Computed values

HSE06 (partly with r2SCAN force constants) + T-matrix and Boltzmann transport gives Pd on C's site in 4H-SiC (P63mc) (4H polytype, hexagonal (h) C site, neutral, averaged over directions) (remark: the same calculation in r2SCAN missed its lab check; from a small supercell, whose images affect the defect strongly) a critical defect density n_c for a 10% loss of lattice thermal conductivity (LTC) at 300 K of 1.1e+18 cm⁻³ and a critical defect density n_c for a 50% loss of lattice thermal conductivity (LTC) at 300 K of 2.7e+19 cm⁻³.